When Ag2HfF7 in C2/c, No. 15 is calculated with r²SCAN shifted to the HSE06 gap, the static index of refraction (electronic only) is 2.67, the optical permittivity ε_opt is 7.11, the real part of the complex refractive index at 589 nm is 1.44, the long-wavelength birefringence is 2.090, the 589 nm birefringence is 0.842 and the direct absorption onset at α = 1 μm⁻¹ is 0.93 eV.

When Ca3Ag8Bi in R3m, No. 160 is calculated with r2SCAN meta-GGA, the atomic volume is 21.8 Å³ per atom.

We ran r2SCAN meta-GGA on KMo2SbO8 in P-1 and found that its single-crystal elastic constant C44 is 16.3 GPa, its single-crystal elastic constant C55 is 34.4 GPa, its single-crystal elastic constant C66 is 18.8 GPa, its single-crystal elastic constant C14 is -0.4 GPa, its single-crystal elastic constant C15 is -1.6 GPa and its single-crystal elastic constant C16 is 0.7 GPa.

We ran r²SCAN+rVV10 on ordered Ba3Sb0.5P1.5 in P21/m, No. 11 and found that its electron mass parallel to the b-axis is 0.36 mₑ, its me* along [101] is 0.69 mₑ and its me* along [10−1] is 1.2 mₑ.